Simulation summary

We ran r²SCAN on Tl4Sr8AuNb11O40 in #83 and found that its formation enthalpy is -2.8 eV atom⁻¹.

We ran r²SCAN on Li31MnPO7Cl16 in P4mm and found that its formation enthalpy is -1.9 eV atom⁻¹.

We ran r²SCAN on Hf3TaNi4InSn3 in #115 and found that its formation enthalpy is -0.5 eV atom⁻¹.

We ran r²SCAN on the strontium osmium silicide SrOsSi2 in #63 and found that its formation enthalpy is -0.4 eV atom⁻¹.

We ran r²SCAN on the niobium gallium germanide NbGaGe in #63 and found that its formation enthalpy is -0.4 eV atom⁻¹.

We ran r2SCAN+rVV10 on GaAlSb2 in Pmn21 and found that its formation enthalpy is -0.2 eV atom⁻¹.

We ran r2SCAN+rVV10 on W3SbSe5 in Cm and found that its formation enthalpy is -0.4 eV atom⁻¹.

When the magnesium indium aluminum oxide MgInAlO4 in #91 is calculated with r²SCAN, the formation enthalpy is -2.7 eV atom⁻¹.

We ran r²SCAN on the Ta-Pt-Ga compound TaPt9Ga2 in #164 and found that its formation enthalpy is -0.6 eV atom⁻¹.

When Sr3Al2Ge3O12 in #230 is calculated with HSE06, the formation enthalpy is -2.5 eV atom⁻¹.

We ran r²SCAN on Hf2AlC in Cmcm and found that its formation enthalpy is -0.8 eV atom⁻¹.

When the cesium carbide CsC9 in #12 is calculated with r²SCAN, the formation enthalpy is -0.1 eV atom⁻¹.